First-principles data

Task: estimate the r2SCAN+rVV10 result for Li2MgSnBr6 (space group R3).
Answer: field gradient Vzz (Mg) 0.062 ×10²¹ V/m², field gradient's asymmetry (Mg) 0.00, quadrupole coupling size (Mg) 0.298 MHz, highest NQR line (Mg) 0.090 MHz, field gradient Vzz (Sn) 0.98 ×10²¹ V/m² and field gradient's asymmetry (Sn) 0.00